DFT results

With DFT-r2SCAN, we obtain for Sn4La3Ge2 [C2/m] an atomic volume of 28.0 Å^3/atom.